- V$_{2}$MoGe$_{2}$ (space group #127): PBEsol+DMFT largest persistent d-electron local moment in the paramagnet 0.330 μB, largest instantaneous d-shell moment m$_{inst}$ 1.908 μB, QP mass enhancement 1.317
- NiWP$_{2}$(10$\bar{1}$0) surface (space group #194), thickness t = 5.7 Å: PBEsol+DMFT largest persistent d-electron local moment in the paramagnet 0.028 μB, largest instantaneous d-shell moment m$_{inst}$ 0.995 μB, QP mass enhancement 1.049
- MnFeCo$_{2}$Ni$_{4}$ (space group #123), Ir replacing Co (next to 4 Mn and 8 Ni), sublattice concentration 1/8: PBEsol+DMFT largest persistent d-electron local moment in the paramagnet 3.089 μB, largest instantaneous d-shell moment m$_{inst}$ 3.372 μB
- BaYCuNiO5 (space group P4mm), neutral Y vacancy, 36-atom cell: PBEsol+DMFT largest persistent d-electron local moment in the paramagnet 0.367 μB, largest instantaneous d-shell moment m$_{inst}$ 1.349 μB
- theta-alumina (space group #12), Ni replacing Al (4-fold site), sublattice concentration 1/16: PBEsol+DMFT largest persistent d-electron local moment in the paramagnet 2.678 μB, largest instantaneous d-shell moment m$_{inst}$ 2.726 μB
- FeB2O4 (space group C2/c): PBEsol+DMFT (remark: not the ground state) largest persistent d-electron local moment in the paramagnet 3.858 μB, largest instantaneous d-shell moment m$_{inst}$ 3.878 μB
- rinneite K$_{3}$NaFeCl$_{6}$, Cs replacing K, sublattice concentration 1/12: PBEsol+DMFT largest persistent d-electron local moment in the paramagnet 3.878 μB, largest instantaneous d-shell moment m$_{inst}$ 3.894 μB
- FeZn (space group #123): PBEsol+DMFT largest persistent d-electron local moment in the paramagnet 1.865 μB, largest instantaneous d-shell moment m$_{inst}$ 2.305 μB
- beta-gallium selenide (space group #194), Ti replacing Ga, sublattice concentration 1/16: PBEsol+DMFT largest persistent d-electron local moment in the paramagnet 0.894 μB, largest instantaneous d-shell moment m$_{inst}$ 1.598 μB
- Co$_{4}$Cu(0001) surface (space group #166), thickness t = 10.1 Å: PBEsol+DMFT largest persistent d-electron local moment in the paramagnet 0.959 μB, largest instantaneous d-shell moment m$_{inst}$ 1.674 μB, QP mass enhancement 2.473
- SrPdP(100) surface (space group #109), thickness t = 8.4 Å: PBEsol+DMFT largest persistent d-electron local moment in the paramagnet 0.033 μB, largest instantaneous d-shell moment m$_{inst}$ 0.768 μB, QP mass enhancement 1.010
- Mn2CoGa (space group F-43m), Pd substituting for Co, 1 in 8: PBEsol+DMFT largest persistent d-electron local moment in the paramagnet 3.380 μB, largest instantaneous d-shell moment m$_{inst}$ 3.579 μB
- MnFe$_{4}$ (space group #69): PBEsol+DMFT largest persistent d-electron local moment in the paramagnet 1.658 μB, largest instantaneous d-shell moment m$_{inst}$ 2.431 μB
- CrRhPt$_{4}$ (space group #8): PBEsol+DMFT largest persistent d-electron local moment in the paramagnet 2.073 μB, largest instantaneous d-shell moment m$_{inst}$ 2.820 μB, QP mass enhancement 1.980
- Ba$_{2}$LaFeO$_{6}$ (space group #225), neutral Ba vacancy defect, supercell size: 30 atoms: PBEsol+DMFT (remark: not the ground state) largest persistent d-electron local moment in the paramagnet 2.851 μB, largest instantaneous d-shell moment m$_{inst}$ 3.123 μB
- TaRh4 (space group I4/mmm): PBEsol+DMFT largest persistent d-electron local moment in the paramagnet 0.149 μB, largest instantaneous d-shell moment m$_{inst}$ 1.310 μB, QP mass enhancement 1.191
- manganese aluminum germanide (space group #62), neutral Al vacancy defect, supercell size: 24 atoms: PBEsol+DMFT largest persistent d-electron local moment in the paramagnet 1.725 μB, largest instantaneous d-shell moment m$_{inst}$ 2.518 μB
- SrCoGa$_{5}$ (space group #123), Al replacing Ga (12-fold site), sublattice concentration 1/20: PBEsol+DMFT largest persistent d-electron local moment in the paramagnet 0.137 μB, largest instantaneous d-shell moment m$_{inst}$ 1.393 μB
- ScMn$_{2}$Ga$_{4}$ (space group #139), Nb replacing Sc, sublattice concentration 1/4: PBEsol+DMFT largest persistent d-electron local moment in the paramagnet 2.045 μB, largest instantaneous d-shell moment m$_{inst}$ 2.712 μB
- LaFe2AlO6 (space group Imm2), (100) surface, 5.6 Å film: PBEsol+DMFT largest persistent d-electron local moment in the paramagnet 4.683 μB, largest instantaneous d-shell moment m$_{inst}$ 4.713 μB
- TiTaNb$_{2}$Co$_{8}$ (space group #115), W replacing Nb, sublattice concentration 1/4: PBEsol+DMFT largest persistent d-electron local moment in the paramagnet 0.245 μB, largest instantaneous d-shell moment m$_{inst}$ 1.752 μB
- dinickel silicide (space group #189), Al replacing Si (11-fold site), sublattice concentration 1/9: PBEsol+DMFT largest persistent d-electron local moment in the paramagnet 0.049 μB, largest instantaneous d-shell moment m$_{inst}$ 0.979 μB
- La$_{2}$Ni$_{4}$AgSb$_{3}$ (space group #115): PBEsol+DMFT largest persistent d-electron local moment in the paramagnet 0.059 μB, largest instantaneous d-shell moment m$_{inst}$ 0.956 μB, QP mass enhancement 1.237
- NbWCrN$_{3}$ (space group #8): PBEsol+DMFT largest persistent d-electron local moment in the paramagnet 3.343 μB, largest instantaneous d-shell moment m$_{inst}$ 3.542 μB